Ag7In2Ga2Sn (space group Cmmm), Cd substituting for Ag (next to 8 Ag and 4 Sn), 1 in 14 | DFT-r2SCAN | substitution energy: 0.08 eV
Fe5Co3B8 (space group No. 8), substitutional Zn impurity at the Co site (Zn_Co) (site 1 of 2), 1 in every 6 substituted | DFT-PBEsol | substitution energy: 1.58 eV
Mg2SiO4 (space group No. 36), substitutional Cu impurity at the Mg site (Cu_Mg) (4-fold site), 1 in every 20 substituted | DFT-PBEsol | substitution energy: 4.65 eV
Sr2Pt3AuGa4 (space group No. 21), substitutional Ge impurity at the Ga site (Ge_Ga) (site 1 of 3), 1 in every 12 substituted | r²SCAN+SOC | substitution energy: 0.21 eV
MgCuIn4 (space group I4/mcm), Au substituting for Cu, 1 in 4 | DFT-HSE06 (remark: doubtful: it includes the strain energy of another functional's geometry) | substitution energy: -0.78 eV
InAl2 (space group No. 164), substitutional Ge impurity at the Al site (Ge_Al), 1 in every 18 substituted | PET-OMAD-S (machine-learned potential) | substitution energy: 0.11 eV
ZrPtSi (space group No. 157), substitutional Sn impurity at the Si site (Sn_Si) (next to 3 Pt and 6 Zr), 1 in every 9 substituted | optB88-vdW (remark: doubtful: it includes the strain energy of another functional's geometry) | substitution energy: 1.48 eV
Sr2Pt3AgGe4 (space group No. 21), substitutional Si impurity at the Ge site (Si_Ge) (site 3 of 3), 1 in every 12 substituted | DFT-HSE06 | substitution energy: -0.14 eV
HfZr5N5 (space group No. 2), substitutional Sn impurity at the Zr site (Sn_Zr) (site 3 of 3), 1 in every 15 substituted | DFT-r2SCAN | substitution energy: 5.46 eV
Ca2Pd3AuSi4 (space group No. 115), substitutional Cd impurity at the Au site (Cd_Au), 1 in every 4 substituted | DFT-HSE06 | substitution energy: 0.82 eV
HgZn3Te4 (space group No. 31), substitutional Bi impurity at the Hg site (Bi_Hg), 1 in every 4 substituted | DFT-PBEsol | substitution energy: 1.43 eV
Ba2BiTaO6 (space group No. 12), substitutional Rb impurity at the Ba site (Rb_Ba), 1 in every 8 substituted | DFT-PBEsol | substitution energy: 3.34 eV
ZrPdSi (space group No. 62), substitutional Zn impurity at the Pd site (Zn_Pd), 1 in every 8 substituted | DFT-HSE06 | substitution energy: 1.81 eV
NbIn (space group No. 139), substitutional Ga impurity at the In site (Ga_In), 1 in every 12 substituted | DFT-PBEsol | substitution energy: -0.16 eV
Nb2W2S5Te3 (space group No. 6), substitutional vanadium impurity at the Nb site (4-fold site), 1 in every 4 substituted | HSE06+D3(BJ) (remark: doubtful: it includes the strain energy of another functional's geometry) | substitution energy: 0.00 eV
Rb2Zn3S4 (space group Ibam), Sb substituting for S, 1 in 16 | DFT-PBEsol | substitution energy: 3.00 eV
IrAs3 (space group No. 204), substitutional Pb impurity at the As site (Pb_As), 1 in every 24 substituted | r²SCAN+SOC | substitution energy: 1.86 eV
LaTiAlGe2 (space group No. 119), substitutional Mo impurity at the Ti site (Mo_Ti), 1 in every 5 substituted | DFT-HSE06 | substitution energy: 1.24 eV
Cu2GeSSe2 (space group No. 8), substitutional Ga impurity at the Ge site (Ga_Ge), 1 in every 5 substituted | DFT-HSE06 | substitution energy: -0.98 eV
GdTaO4 (space group P2/c), Ir substituting for Ta, 1 in 4 | DFT-HSE06 | substitution energy: 9.45 eV
UCu4Al8 (space group I4/mmm), Mn substituting for Cu, 1 in 8 | MACE-MPA-0 (machine-learned potential) | substitution energy: -0.30 eV
mitrofanovite Pt3Te4 (space group R-3m), Ag substituting for Pt (next to 3 Pt and 3 Te), 1 in 12 | PET-OMAD-S (machine-learned potential) | substitution energy: 1.09 eV
famatinite Cu3SbS4 (space group I-42m), Ru substituting for Sb, 1 in 4 | r²SCAN+D3(BJ) | substitution energy: -0.20 eV
PdCu3N (space group No. 221), substitutional Pb impurity at the Pd site (Pb_Pd), 1 in every 8 substituted | PET-MAD-S 1.6 (machine-learned potential) | substitution energy: 1.52 eV